DFT results

[r2SCAN+rVV10] α-cristobalite SiO2(101) with 4.9 single silanols per nm², band of the skeletal bend at CH bonded to two C and Ru (mixed with the antisymmetric Ru-C stretch of CH bonded to two C and Ru; the lower in wavenumber of 2 such; 2 modes per cell) at the reacting site before the step O-Ru(C5H5)* + H2O + H2O → O-Ru(OH)* + CpH + H2O (earlier: RuCp2 binds at O-H and loses Cp as CpH), 1.6 nm² cell: contribution of the assigned motion to the band = 59 %